Formula  Symmetry  System  Functional  Remark  Surface energy [J/m²]
LaP2PdRh  P4/nmm  (100) face, 4.2 Å film  DFT (LDA)  doubtful: it includes the strain energy of another functional's geometry  1.53
CN2Ti3  P4/nmm  (001) face, 12.7 Å film  MACE-MPA-0 (machine-learned potential)  -  2.21